Computed values

compound & space group & functional & result \\
\hline
CoPdAs4 & P21/c & r2SCAN & ρ$_{ph}$(300 K) along the best-conducting direction (r2SCAN) 62.83 micro-ohm cm; r2SCAN electrical resistivity anisotropy ratio (max/min) 1.52; phonon-limited resistivity at 77 K from the Ziman formula (r2SCAN) 11.46 micro-ohm cm; temperature coefficient of the phonon-limited resistivity at 300 K 0.364 % per K; Drude mean free time of electrons at 300 K from the r2SCAN functional 7.0 fs; plasma energy ħω_p (r2SCAN) 3.06 eV \\
Ba$_{2}$CuZn & P6$_{3}$/mmc & r2SCAN & ρ$_{ph}$(300 K) along the best-conducting direction (r2SCAN) 45.60 micro-ohm cm; r2SCAN electrical resistivity anisotropy ratio (max/min) 1.19; phonon-limited resistivity at 77 K from the Ziman formula (r2SCAN) 10.80 micro-ohm cm; temperature coefficient of the phonon-limited resistivity at 300 K in r2SCAN 0.340 % per K; Drude mean free time of electrons at 300 K from the r2SCAN functional 8.4 fs; plasma energy ħω_p (r2SCAN) 3.48 eV \\